[r²SCAN] β-Ga2O3 (space group C2/m) doped with 9.5×10²⁰ cm⁻³ H substituting for 1.67% of the O, periodically repeated neutral dopants, site with 3 Ga neighbors (1 tetrahedrally coordinated), r2SCAN lattice constants of the pristine host, site symmetry m, no SOC (remark: not checked against measurements; another form is close in energy, and other methods may prefer it): v_doped/v_undoped (band velocity at the Fermi surface, supercell folding corrected) = 0.82, spectral weight of the unfolded band at the Fermi surface = 82 %, H-derived fraction of the band at the Fermi level E_F = 0.5 %, host band weight on the substitution site before doping (at the Fermi surface) = 0.9 %